Within Boltzmann equation in the hybrid HSE06, strontium zinc oxide (SrZnO2) (Pnma) is found to have an off-diagonal fraction κOD/κL at 300 K from phonon Boltzmann transport at the HSE06 level of 6.63 %, a κ_lat anisotropy (most conductive over least conductive direction) at T = 300 K in HSE06 of 1.62, a smallest principal value of the lattice thermal conductivity tensor at 300 K (HSE06) of 3.83 W/mK, a mean phonon Γ/ω (HSE06, 300 K) of 2.8 % and an average lattice thermal conductivity at 300 K from the Boltzmann transport equation (HSE06) of 4.98 W/mK.

beta-AlAgO2 was studied in Boltzmann equation in the hybrid HSE06, where its off-diagonal fraction κOD/κL at 300 K from phonon Boltzmann transport at the HSE06 level equals 22.47 %, its κL,max/κL,min at 300 K (HSE06, BTE) equals 1.19, its smallest principal value of the lattice thermal conductivity tensor at 300 K (HSE06) equals 1.97 W/mK, its avg. phonon linewidth/frequency (300 K, BTE, HSE06) equals 4.78 % and its average lattice thermal conductivity at 300 K from the Boltzmann transport equation (HSE06) equals 2.20 W/mK.